Calculated properties

We ran r2SCAN, quasi-harmonic to first order on Na<sub>7</sub>AuSc<sub>6</sub>O<sub>14</sub> (space group P-1, triclinic) and found that its direction-averaged linear expansion coefficient α<sub>L</sub>(300 K) computed with the r2SCAN functional is 14.1 ppm/K, its r2SCAN average linear TEC in the range 300–1000 K is 15.8 ppm/K, its thermodynamic Gruneisen parameter γ<sub>th</sub> at room temperature from the r2SCAN meta-GGA is 1.47 and its α<sub>V</sub> B<sub>T</sub> (300 K, r²SCAN) is 4.14 MPa/K.